DFT results

Crystal; Space group; System; Theory; Remark; Surface energy [J/m2]
Y2AsO; Pmmn, orthorhombic; (103)-oriented surface; r²SCAN+rVV10; -; 1.29
alpha-zinc molybdate; -; (011)-oriented surface; r²SCAN; -; 0.40
ZnMn4S8; R-3m; (0001) surface; r²SCAN; -; 0.33
ordered Sn0.25Ge0.75; P-4m2, tetragonal; (001)-oriented surface; r²SCAN+rVV10; -; 1.05
Ti2TcCo; Fm-3m, cubic; (311)-oriented surface; r²SCAN; -; 2.92
Nd3Au3Bi4; I-43d; (110) surface; r²SCAN+rVV10; -; 1.09
Hf2GaSi; P21/m; (012) surface; r²SCAN; -; 1.75
pseudowollastonite-type SrGeO3; C2/c; (11-1) surface; r²SCAN; -; 0.76
manganese tetraphosphide; Cc, monoclinic; (001)-oriented surface, without spin polarization; r²SCAN; may be polar; 1.03
aluminum tantalate; Pbcn, orthorhombic; (110)-oriented surface; r²SCAN; -; 1.40
Ba3Lu2O6; Cmce, orthorhombic; (151)-oriented surface; r²SCAN; -; 0.82
LiPd6Pt; Fm-3m, cubic; (110)-oriented surface; r²SCAN; -; 1.78
K3OCl; Pnma, orthorhombic; (001)-oriented surface; r²SCAN+rVV10; perhaps lowered by a distortion; 0.35
In24GaAl7N32; P1; (001) surface; r²SCAN; -; 1.55
Ce5Zr3O16; C222, orthorhombic; (100)-oriented surface; r²SCAN+rVV10; -; 1.88
Na2Nb5O9; P4/mmm, tetragonal; (001)-oriented surface; r²SCAN+rVV10; perhaps lowered by a distortion; 1.18
sigma-phase Nb2Pt; -; (301)-oriented surface; r²SCAN; -; 2.51
BaBiBS4; C2/m; (10-1) surface; r²SCAN+rVV10; -; 0.34
BiNiO(AsO4); P21/c, monoclinic; (001)-oriented surface; r²SCAN+U; -; 0.76
Ag2ZnGeTeS3; Cm; (11-1) surface; r²SCAN+rVV10; perhaps lowered by a distortion; 0.54
Sc2Ir3Al; Cmmm, orthorhombic; (151)-oriented surface; r²SCAN; -; 2.20
Ni2TiSi; P63/mmc; (10-12) surface, no spin; r²SCAN; -; 2.47
K2ZnSiTe4; I-42m, tetragonal; (110)-oriented surface; r²SCAN; may be polar; 0.70
Cd15Be8RuO24; P1, triclinic; (110)-oriented surface; r²SCAN; -; 1.04